Task: estimate the DFT-r2SCAN result for ordered Hf0.5Ti0.5Rh3 (space group P4/mmm) ((001) in-plane biaxial strain of -2.4%).
Answer: volume 14.2 Å³ per atom

Task: estimate the DFT-r2SCAN result for CuAl2O4 spinel (+1% [111] uniaxial strain, lateral dimensions fixed) (remark: doubtful: the cells may be in different spin or electronic states, so their differences needn't come from the stated change).
Answer: density of states within about 0.4 eV of the Fermi level 0.372 states/eV per atom, spin polarisation near the Fermi level -95.47 % and largest spin moment on one atom 0.682 μB

Q: What does DFT-r2SCAN give for Fe3Co4Si (space group I4/mmm)?
A: The bulk modulus is 209 GPa.

Q: What does MS-B86bl give for H2Mn2O3 (space group P-3m1) (remark: not the ground state)?
A: The net moment is 1.43 μB per atom.

Task: estimate the r2SCAN+D3(BJ) result for ordered Sn0.5Si0.5N (space group P-6m2).
Answer: density 5.137 g/cm³, mean distance to the nearest neighbour 1.954 Å, lattice constant a 3.385 Å, lattice constant c 5.695 Å and mean distance from the Sn site to its 3 nearest neighbours 1.954 Å

Task: estimate the BEEF-vdW result for Mg2Sc2Pd3Pt9 (space group Cm) (Cm order with 42% unlike pairs).
Answer: density of states within about 0.4 eV of the Fermi level 0.781 states/eV per atom

Task: estimate the PET-OMat-S (machine-learned potential) result for Co3Ni2AgSb6 (space group R-3).
Answer: lowest optical phonon at the zone centre (negative if imaginary) 72.80 cm⁻¹

Task: estimate the SOGGA result for Ca2Ni3CuGaSi (space group P3m1).
Answer: volume 17.1 Å³ per atom